Simulation summary

crystal & space group & system & method & average DOS within approximately ±0.4 eV of the Fermi level [states/eV per atom] \\
\hline
AgPdAl$_2$ & Fm$\bar{3}$m & neutral vacancy on the Ag sublattice (VAg), supercell of 32 atoms & r²SCAN & 0.205 \\
RuO2 & P42/mnm & neutral O interstitial, 24-atom cell & PBEsol & 0.626 \\